Task: estimate the RPBE//r²SCAN+rVV10 result for the reaction SiH2Cl* + H* → SiH2* + HCl(g) (elimination from an adsorbed fragment; the group's Cl leaves with the other site's H) at two neighbouring atoms of a step's edge (Si-SiH2Cl and Si-H) on otherwise hydrogen-covered silicon (001)-(2×1) surface with SB steps in the nonrebonded configuration (lateral cell area of 4.73 nm²) (remark: not checked against measurements; a lower path may exist).
Answer: activation energy 2.63 eV

Task: estimate the LDA result for anatase TiO2 with 1 La for Ti and 1 Sb for Ti in 8 formula units (lowest arrangement found, stress-free, space group P1, the ideal anatase cell's axes a ≤ b, single domain at 0 K and fixed strain) (remark: the same calculation in r2SCAN+rVV10 missed its lab check; the cell is polar, so this may be a frozen ferroelectric's response).
Answer: lowest principal static dielectric constant 19.1, intermediate principal static dielectric constant 30.1 and largest principal zero-frequency dielectric constant 69.8